{"formula": "heavily P-doped 4H-SiC (P6_3mc) with 2.78% substitution on the Si sublattice (1.3×10²¹ cm⁻³)", "case": "neutral dopants periodically arranged on quasi-cubic sites (4 C neighbors, symmetry 3m), undoped lattice constants from r2SCAN, SOC omitted", "xc": "TASK on r²SCAN geometries", "remark": "not checked against measurements; another form is close in energy, and other methods may prefer it; the Fermi level is uncertain", "Fermi level above the conduction band edge [eV]": 0.418}
{"formula": "InAs (F-43m) at a substitutional Te doping level of 5.6×10²⁰ cm⁻³ (As-site dopant fraction x = 3.12%)", "case": "neutral dopants in a periodic supercell, lattice constants fixed at the undoped r2SCAN+rVV10 values, without SOC", "xc": "HSE06 on r²SCAN geometries", "remark": "not checked against measurements; the sampled k-points may miss some valleys", "Fermi level above the conduction band edge [eV]": 1.358}
{"formula": "rhombohedral InGaZnO₄ (R3m) with W substituting for 11.1% of the Zn (1.4×10²¹ dopants per cm³)", "case": "periodically doped crystal, Ga and Zn segregated by layer, neutral dopants in a C_s configuration, cell held at the pristine r2SCAN size and shape, no spin-orbit interaction", "xc": "TASK on r²SCAN geometries", "remark": "not checked against measurements", "Fermi level above the conduction band edge (undoped host with as many electrons in rigid bands) [eV]": 1.793, "density of states at the Fermi level (undoped host with as many electrons in rigid bands) [per eV per cm³]": 3.1e+21}
{"formula": "rhombohedral InGaZnO₄ (R3m) with Nb substituting for 11.1% of the Zn (1.4×10²¹ dopants per cm³)", "case": "crystalline, Ga and Zn in distinct layers, ordered neutral dopants, lattice constants fixed at pristine r2SCAN values, SOC neglected", "xc": "TASK on r²SCAN geometries", "remark": "not checked against measurements", "Fermi level above the conduction band edge (undoped host with as many electrons in jellium) [eV]": 1.261}
{"formula": "3C-SiC:P (F-43m, [P] = 1.5×10²¹ cm⁻³, 3.12% of C sites)", "case": "neutral dopants on a regular lattice, r2SCAN cell of the dopant-free crystal, SOC off", "xc": "HSE06 on r²SCAN geometries", "remark": "not checked against measurements", "Fermi level above the conduction band edge (undoped host with as many electrons in jellium) [eV]": 0.668}
{"formula": "N-doped 4H-SiC (P6₃mc, 1.56% of C sites substituted, 7.6×10²⁰ cm⁻³)", "case": "neutral dopants periodically arranged on quasi-cubic sites (4 Si neighbors, symmetry 3m), undoped lattice constants from r2SCAN, SOC omitted", "xc": "DFT (r2SCAN)", "remark": "not checked against measurements; another form is close in energy, and other methods may prefer it", "Fermi level above the conduction band edge (undoped host with as many electrons in jellium) [eV]": 0.290}
{"formula": "heavily Sn-doped GaN (P6₃mc) at a doping level of 9.2×10²⁰ cm⁻³ (2.08% of Ga replaced)", "case": "neutral dopants on a regular lattice, r2SCAN cell of the dopant-free crystal, SOC off", "xc": "HSE06 on r²SCAN geometries", "remark": "not checked against measurements", "Fermi level above the conduction band edge (undoped host with as many electrons in rigid bands) [eV]": 1.159, "density of states at the Fermi level (undoped host with as many electrons in rigid bands) [per eV per cm³]": 1.6e+21}
{"formula": "monoclinic β polymorph of Ga₂O₃ (C2/m) with Ga-site Hf doping (site fraction 4.17%, dopant density 1.6×10²¹/cm³)", "case": "periodically repeated neutral dopants, site with 6 O neighbors and point symmetry m, r2SCAN lattice constants of the pristine host, no SOC", "xc": "HSE06 on r²SCAN geometries", "remark": "not checked against measurements", "Fermi level above the conduction band edge (undoped host with as many electrons in jellium) [eV]": 1.434}
{"formula": "rhombohedral InGaZnO₄ (R3m) with La substituting for 25% of the Zn (3.1×10²¹ dopants per cm³)", "case": "crystalline, Ga and Zn in distinct layers, ordered neutral dopants, lattice constants fixed at pristine r2SCAN values, SOC neglected", "xc": "TASK on r²SCAN geometries", "remark": "not checked against measurements", "Fermi level above the conduction band edge [eV]": 1.804}
{"formula": "SnO2 (P42/mnm) with Cl on 3.12% of the O sites (1.7×10²¹ cm⁻³)", "case": "periodic array of neutral dopants, at the undoped r2SCAN lattice, site symmetry mm2, no spin-orbit coupling", "xc": "LAK on r²SCAN geometries", "remark": "not checked against measurements; another form is close in energy, and other methods may prefer it", "Fermi level above the conduction band edge [eV]": 1.500}
{"formula": "InAs (F-43m) at a substitutional Se doping level of 5.6×10²⁰ cm⁻³ (As-site dopant fraction x = 3.12%)", "case": "neutral dopants in a periodic supercell, lattice constants fixed at the undoped r2SCAN+rVV10 values, without SOC", "xc": "DFT (r2SCAN)", "remark": "not checked against measurements", "Fermi level above the conduction band edge (undoped host with as many electrons in rigid bands) [eV]": 1.313, "density of states at the Fermi level (undoped host with as many electrons in rigid bands) [per eV per cm³]": 3.1e+21}
{"formula": "rhombohedral InGaZnO₄ (R3m) with Ge substituting for 25% of the Ga (3.1×10²¹ dopants per cm³)", "case": "crystalline, Ga and Zn in distinct layers, ordered neutral dopants, lattice constants fixed at pristine r2SCAN values, SOC neglected", "xc": "HSE06 on r²SCAN geometries", "remark": "not checked against measurements", "Fermi level above the conduction band edge (undoped host with as many electrons in rigid bands) [eV]": 2.006, "density of states at the Fermi level (undoped host with as many electrons in rigid bands) [per eV per cm³]": 3.2e+21}
{"formula": "arsenic-doped silicon (Fd-3m) with a substitutional dopant concentration of 9.2×10²⁰ cm⁻³ (1.85 at.%)", "case": "neutral dopants on a regular lattice, r2SCAN cell of the dopant-free crystal, SOC off", "xc": "TASK on r²SCAN geometries", "remark": "not checked against measurements", "Fermi level above the conduction band edge (undoped host with as many electrons in rigid bands) [eV]": 0.270, "density of states at the Fermi level (undoped host with as many electrons in rigid bands) [per eV per cm³]": 6.2e+21}
{"formula": "GaAs (F-43m) at a substitutional Se doping level of 6.9×10²⁰ cm⁻³ (As-site dopant fraction x = 3.12%)", "case": "neutral dopants on a regular lattice, r2SCAN cell of the dopant-free crystal, SOC off", "xc": "TASK on r²SCAN geometries", "remark": "not checked against measurements; the sampled k-points may miss some valleys", "Fermi level above the conduction band edge (undoped host with as many electrons in jellium) [eV]": 0.654}
{"formula": "heavily H-doped ZnO (P6₃mc) at a doping level of 8.8×10²⁰ cm⁻³ (2.08% of O replaced)", "case": "without spin-orbit coupling, r2SCAN cell size and shape kept as before doping, periodically spaced neutral dopants, local point group 3m", "xc": "TASK on r²SCAN geometries", "remark": "not checked against measurements; another form is close in energy, and other methods may prefer it", "Fermi level above the conduction band edge (undoped host with as many electrons in rigid bands) [eV]": 0.979, "density of states at the Fermi level (undoped host with as many electrons in rigid bands) [per eV per cm³]": 1.7e+21}
{"formula": "rhombohedral InGaZnO₄ (R3m) with Hf substituting for 11.1% of the In (1.4×10²¹ dopants per cm³)", "case": "periodically doped crystal, Ga and Zn segregated by layer, neutral dopants in a C_s configuration, cell held at the pristine r2SCAN size and shape, no spin-orbit interaction", "xc": "HSE06 on r²SCAN geometries", "remark": "not checked against measurements; another form is close in energy, and other methods may prefer it", "Fermi level above the conduction band edge (undoped host with as many electrons in rigid bands) [eV]": 1.329, "density of states at the Fermi level (undoped host with as many electrons in rigid bands) [per eV per cm³]": 2e+21}
{"formula": "InGaZnO4 (R3m) with Sn on 6.25% of the In sites (7.7×10²⁰ cm⁻³)", "case": "crystal with Ga and Zn in separate layers, periodic array of neutral dopants, at the undoped r2SCAN lattice, no spin-orbit coupling", "xc": "LAK on r²SCAN geometries", "remark": "not checked against measurements", "Fermi level above the conduction band edge (undoped host with as many electrons in jellium) [eV]": 0.973}
{"formula": "heavily P-doped 4H-SiC (P6_3mc) with 2.78% substitution on the C sublattice (1.3×10²¹ cm⁻³)", "case": "periodic supercell, dopant charge state q = 0, h site next to 4 Si, undoped r2SCAN cell parameters, site point group 3m, SOC not included", "xc": "LAK on r²SCAN geometries", "remark": "not checked against measurements; another form is close in energy, and other methods may prefer it", "Fermi level above the conduction band edge (undoped host with as many electrons in rigid bands) [eV]": 0.370, "density of states at the Fermi level (undoped host with as many electrons in rigid bands) [per eV per cm³]": 7.9e+21}
{"formula": "phosphorus-doped germanium (Fd-3m) with a substitutional dopant concentration of 3.4×10²⁰ cm⁻³ (0.781 at.%)", "case": "periodically repeated neutral dopants, lattice constants fixed at the undoped r2SCAN values, no SOC, L-point conduction band edge", "xc": "DFT (r2SCAN)", "remark": "not checked against measurements; the sampled k-points may miss some valleys", "Fermi level above the conduction band edge (undoped host with as many electrons in jellium) [eV]": 0.291}
{"formula": "InP (F-43m) at a substitutional Si doping level of 7.3×10²⁰ cm⁻³ (In-site dopant fraction x = 3.7%)", "case": "neutral dopants in a periodic supercell, lattice constants fixed at the undoped r2SCAN+rVV10 values, without SOC", "xc": "HSE06 on r²SCAN geometries", "remark": "not checked against measurements; the sampled k-points may miss some valleys", "Fermi level above the conduction band edge (undoped host with as many electrons in jellium) [eV]": 1.020}
{"formula": "F-substituted SnO₂ (P42/mnm, 1.56% of the O sublattice, dopant concentration 8.6×10²⁰ cm⁻³)", "case": "neutral dopants on a regular lattice, r2SCAN cell of the dopant-free crystal, SOC off", "xc": "HSE06 on r²SCAN geometries", "remark": "not checked against measurements", "Fermi level above the conduction band edge (undoped host with as many electrons in jellium) [eV]": 1.159}
{"formula": "InGaZnO4 (R3m) with Al on 11.1% of the Zn sites (1.4×10²¹ cm⁻³)", "case": "crystal with Ga and Zn in separate layers, periodic array of neutral dopants, at the undoped r2SCAN lattice, no spin-orbit coupling", "xc": "DFT (r2SCAN)", "remark": "not checked against measurements", "Fermi level above the conduction band edge [eV]": 1.328}
{"formula": "InGaZnO4 (R3m) with Al on 4% of the Zn sites (4.9×10²⁰ cm⁻³)", "case": "crystal with Ga and Zn in separate layers, periodic array of neutral dopants, at the undoped r2SCAN lattice, no spin-orbit coupling", "xc": "LAK on r²SCAN geometries", "remark": "not checked against measurements", "Fermi level above the conduction band edge (undoped host with as many electrons in jellium) [eV]": 0.763}
{"formula": "P63mc ZnO containing 2.6×10²¹ cm⁻³ of Zr_Zn substitutional defects (6.25% of Zn sites)", "case": "neutral dopants on a regular lattice, r2SCAN cell of the dopant-free crystal, SOC off", "xc": "HSE06 on r²SCAN geometries", "remark": "not checked against measurements", "Fermi level above the conduction band edge (undoped host with as many electrons in rigid bands) [eV]": 2.430, "density of states at the Fermi level (undoped host with as many electrons in rigid bands) [per eV per cm³]": 4.8e+21}